Simulation summary

When O_i in amorphous InGaZnO4 generated with a cooling rate of 3 K/ps (at a site where it rests at charge 0 as a peroxide ion, with O bonded to Ga at 2.04 Å, Zn at 2.13 Å, In at 2.27 Å, and O bonded to In at 2.16 Å, In at 2.20 Å, Fermi level at the conduction band minimum, against ½O2) is calculated with DD-PBE0 (remark: a learned potential made the glass; not checked against measurements, and a related check on crystals missed; one site in one model; includes a lasting rearrangement of the glass), the formation energy (charge 0) is 0.59 eV.

We ran transition-state theory on optB88-vdW//r2SCAN+rVV10 on the reaction Ru(chd)(CO)3 → Ru(chd)(CO)2* + CO (Ru(chd)(CO)3 = tricarbonyl(1,3-cyclohexadiene)ruthenium) on a-SiO2 with a surface OH coverage of 4.1 per nm² (1.45 nm² periodic slab, gas held at 10 Pa) (remark: r2SCAN+rVV10 missed its lab check on sticking probabilities; a lower path may exist; one patch of a glass that a learned potential made; the slab has a lower form; with estimated vibrations) and found that its log10 of the net rate per site in s⁻¹, ignoring competing reactions (150 °C) is -8.1, its log10 of the net rate per site in s⁻¹, ignoring competing reactions (250 °C) is -6.6, its log10 of the net rate per site in s⁻¹, ignoring competing reactions (350 °C) is -5.6 and its log10 of the net rate per site in s⁻¹, ignoring competing reactions (450 °C) is -4.8.

We ran harmonic transition-state theory on rev-vdW-DF2 on the loss of one Br atom from adsorbed AlBr2 to the Mo(321) surface, leaving AlBr* and Br* (remark: this method missed its lab check on barriers; no saddle, as the path falls straight to the products; a reactant or product has no intact minimum) and found that its log10 of the backward rate constant in s⁻¹ (300 °C, per site at unit coverages) is 5.5.

When an In atom (with a share of the trapped electrons; neighbours O at 2.19, 2.19, 2.19 and 2.37 Å; nearest metal In at 2.86 Å; 2.92 Å from the defect) at an O vacancy holding one H (charge -1; as H on metal; the missing O was bonded to 1 In and 2 Zn; nearest metals Zn at 1.9 Å, Zn at 2.3 Å, Zn at 2.9 Å, In at 2.9 Å and Zn at 3.3 Å) in amorphous phase of In-Ga-Zn-O with 1:1:2 cation stoichiometry is calculated with LAK on r2SCAN geometries (remark: such values missed their lab check, which had only other elements; a learned potential made the glass; it may ionize in a larger cell; metals trap two of the electrons, and in HSE06 such forms are almost never as stable as charge +1; includes a lasting rearrangement of the glass), the quadrupole coupling C_Q of ¹¹⁵In is 323 MHz and the field-gradient asymmetry η is 0.43.